a-SiO2 with 4.1 OH/nm², reaction O-Si(nPr)(OMe)2* + H2O → O-Si(nPr)(OH)(OMe)* + MeOH (co-reactant's ligand exchange; following O-H* + Si(nPr)(OMe)3 → O-Si(nPr)(OMe)2* + MeOH; the grafted Si is bonded to one O of the surface), 1.45 nm² cell by r2SCAN+rVV10 (remark: one patch of a glass that a learned potential made) -> transition-state Bader charge of the reacting Si atom 3.24 e